Simulation summary

Be<sub>3</sub>MgSeTe<sub>3</sub> in R3m
functional: HSE06
calculated energy band gap: 2.8 eV

PdNiBaP<sub>4</sub> in I-4m2, under uniaxial strain of -1% in the [100] direction
functional: HSE06
calculated energy band gap: 0.0 eV